{"formula": "amorphous indium tin zinc oxide (In:Sn:Zn = 3:1:2 in atomic ratio) with interstitial hydrogen", "case": "145-atom sample no. 6, Fermi level at the conduction band minimum, against ½H2", "xc": "HSE06 hybrid DFT", "remark": "a learned potential made the glass; not checked against measurements; includes a lasting rearrangement of the glass", "formation energy at the most stable site (charge -1, as a hydroxyl beside two trapped electrons) [eV]": 0.54}
{"formula": "amorphous indium tungsten zinc oxide (In:W:Zn = 3:1:2 in atomic ratio) with interstitial hydrogen", "case": "155-atom sample no. 1, Fermi level at the conduction band minimum, against ½H2", "xc": "DD-PBE0", "remark": "a learned potential made the glass; not checked against measurements; includes a lasting rearrangement of the glass", "formation energy at the most stable site (charge -1, as a hydroxyl beside two trapped electrons) [eV]": -0.78}
{"formula": "interstitial H in amorphous In-Ga-Sn oxide (In:Ga:Sn = 4:1:1)", "case": "155-atom sample no. 6, Fermi level at the conduction band minimum, against ½H2", "xc": "HSE06 (relaxed in HSE06)", "remark": "a learned potential made the glass; not checked against measurements; includes a lasting rearrangement of the glass", "formation energy at the most stable site (charge -1, as a hydroxyl beside two trapped electrons) [eV]": -0.13}
{"formula": "amorphous indium silicon zinc oxide (In:Si:Zn = 3:1:2 in atomic ratio) with interstitial hydrogen", "case": "145-atom sample no. 4, Fermi level at the conduction band minimum, against ½H2", "xc": "r2SCAN meta-GGA", "remark": "a learned potential made the glass; not checked against measurements; includes a lasting rearrangement of the glass", "formation energy at the most stable site (charge -1, as a hydroxyl beside two trapped electrons) [eV]": 0.30}
{"formula": "interstitial H in amorphous In2O3 (in cells of 150 atoms)", "case": "150-atom sample no. 6, Fermi level at the conduction band minimum, against ½H2", "xc": "DD-PBE0", "remark": "a learned potential made the glass; not checked against measurements", "formation energy at the most stable site (charge +1) [eV]": -1.56, "formation energy at the most stable site (charge -1, counting only the hydride at -1) [eV]": 0.68, "formation energy at the most stable site (charge -1, as a hydroxyl beside two trapped electrons) [eV]": -0.13}
{"formula": "interstitial H in amorphous In-Si oxide (In:Si = 5:1)", "case": "mean over samples, Fermi level at the conduction band minimum, against ½H2", "xc": "r2SCAN meta-GGA", "remark": "a learned potential made the glass; not checked against measurements", "formation energy at the most stable site (charge +1) [eV]": -1.44, "formation energy at the most stable site (charge -1, counting only the hydride at -1) [eV]": 0.81}